1. B20 TcSi: PBEsol density of states within about 0.2 eV of the Fermi level 0.715 states/eV per atom, shear modulus (Hill average) 114.0 GPa, Young's modulus (Hill average) 296.4 GPa, elastic constant C11 355.2 GPa, elastic constant C12 194.1 GPa, elastic constant C44 143.7 GPa
2. Nb₂VCN₂ (space group I4/mmm): r2SCAN+D3(BJ)+SOC density of states within about 0.2 eV of the Fermi level 0.480 states/eV per atom
3. TaZrC₂ (space group P6̄m2), at the lattice parameters of ZrWC₂: r²SCAN density of states within about 0.2 eV of the Fermi level 0.519 states/eV per atom, mean Fermi velocity 3.818 10⁵ m/s, Drude plasma energy (mean over directions) 4.962 eV, Drude plasma energy (in the basal plane) 4.525 eV, Drude plasma energy (along c) 5.738 eV, resistivity times mean free path, ρλ (mean over directions) 9.569 10⁻¹⁶ Ω m²
4. AlMg (space group Fd3̄m), at the lattice parameters of LiAl: PBE density of states within about 0.2 eV of the Fermi level 0.407 states/eV per atom
5. A15 AlMo₃, pressurized to 3 GPa: LDA density of states within about 0.2 eV of the Fermi level 0.390 states/eV per atom
6. WC-type NbN (space group P6̄m2), uniaxially strained by -2% along [112̄0]: PBE density of states within about 0.2 eV of the Fermi level 0.108 states/eV per atom, energy relative to the unstrained cell 7.073 meV/atom, uniaxial stress, positive in tension -10.65 GPa
7. Sn₂SrSb₂ (space group P3̄m1): PBE+D3(BJ) density of states within about 0.2 eV of the Fermi level 0.543 states/eV per atom
8. rock-salt ZrC (space group Fm-3m), at 6 GPa: PBE density of states within about 0.2 eV of the Fermi level 0.152 states/eV per atom, mean Fermi velocity 5.617 10⁵ m/s, Drude plasma energy (mean over directions) 3.183 eV, resistivity times mean free path, ρλ (mean over directions) 31.34 10⁻¹⁶ Ω m²